DFT results

compound & functional & remark & segregation energy referenced to the identical defect in bulk IrAl (negative values favor segregation) [eV] \\
\hline
Σ3 (111)[1-10] symmetric tilt grain-boundary diffusion of the substitutional Cl–vacancy pair, vacancy on Al sites, in CsCl-type IrAl & PBEsol & not checked against measurements & 0.08 \\